First-principles data

BEEF-vdW run on NNb3 (100) surface (Pnma), 13.7 Å slab (remark: doubtful: it includes the strain energy of another functional's geometry) finished: surface energy = 2.38 J/m2
vdW-DF3-opt1 run on CoSn4 (010) surface (Ccce), 17.2 Å slab (remark: doubtful) finished: N(E) within ~0.2 eV of EF = 0.392 states/eV per atom
DFT-PBEsol run on AgAl2CuS4 (I-42m) finished: calculated widest band gap in the vicinity of the Fermi level = 1.271 eV, calculated energy gap between occupied and unoccupied states = 1.271 eV
DFT-r2SCAN run on Mo6NbTa2W3 (001) surface (Immm), 13.4 Å slab finished: surface energy = 3.12 J/m2